Computed values

According to DFT-PBEsol, KLi2Bi (Pmmn, #59) has a theoretical lowest direct band-gap energy E_dir of 0.309 eV.
According to DFT-HSE06, Hf2TiS3Se3 (P3m1, #156) has a theoretical lowest direct band-gap energy E_dir of 1.028 eV.
At the DFT-HSE06 level, CsRb2Br3F6 (C2/m, #12) shows a formation enthalpy of -1.82 eV per atom.
At the r²SCAN+SOC level, zinc-blende CdTe (under +3% shear between [001] and [110]) shows a theoretical lowest direct band-gap energy E_dir of 0.833 eV. As measured, unstrained CdTe (β, F-43m) has a band gap of 1.44 eV (300 K).
According to mTASK, VCoGe (F-43m, #216) has a CBM effective mass of 0.47 m_e.
At the DFT-r2SCAN level, Sc2PtPd (Fm-3m, #225) shows a lowest ω_opt(Γ) (< 0 if imaginary) of 66.26 cm-1, a λ of 0.393 and a mean free path le of conduction electrons at 300 K of 6.985 nm.
At the DFT-r2SCAN level, HfO2 (P4_2/nmc, #137) shows an elastic stiffness c44 of 20.86 GPa and a Poisson's ratio from the Hill-averaged bulk and shear moduli of 0.349. In experiments on HfO2 (phase not stated), the Poisson's ratio is 0.2.
At the PET-OMat-S (machine-learned potential) level, AlW2Mo5 (I4/mmm, #139) shows a VRH shear modulus G of 92.35 GPa, an isotropic Young's modulus in the Voigt–Reuss–Hill (VRH) scheme of 244.6 GPa, an elastic stiffness c11 of 363.9 GPa, an elastic stiffness c12 of 168.2 GPa, an elastic stiffness c13 of 172.5 GPa and an elastic stiffness c33 of 337.2 GPa.
At the DFT-HSE06 level, NaSbSe2 (R3m, #160) (remark: doubtful: it includes the strain energy of another functional's geometry) shows a formation enthalpy of -0.64 eV per atom.
At the DFT-PBEsol level, ordered TaAs0.4P0.6 (P-6m2, #187) shows a lowest ω_opt(Γ) (< 0 if imaginary) of 79.76 cm-1.
At the PET-MAD-S 1.6 (machine-learned potential) level, TiSiC2 (P3m1, #156) (uniaxial strain ∥ [0001]: -1%) shows a volume per atom of 11.7 Å^3/atom.
At the DFT-HSE06 level, ordered In0.6Ga0.2Al0.2Sb (Cm, #8) (pressurized to 4 GPa) shows a cell length a of 14.63 angstrom, a lattice constant b of 4.409 angstrom, a lattice parameter c of 10.80 angstrom, a density of 5.749 g cm⁻³, a mean distance to the closest neighbouring atom of 2.652 angstrom and a mean bond length between the Sb site and its 4 nearest neighbours of 2.703 angstrom.